DFT results

With r2SCAN+U shifted to the HSE06 gap, we obtain for NiZr4(PO4)6 (Pc) an onset of direct absorption at 1 per μm of 5.18 eV, a calculated onset above band gap of 0.48 eV, an onset of direct absorption at 10 per μm of 6.69 eV, a direct absorption at 589 nm of 0.00 per μm and an efficiency of an ideal solar cell 0.5 μm thick by direct absorption of 0.0 %.
With r²SCAN, we obtain for Cu2LaSb2 (No. 63) a mean Bader basin volume (La) of 22.8 Å³, a mean Bader basin volume (Cu) of 14.1 Å³ and a mean Bader basin volume (Sb) of 30.5 Å³.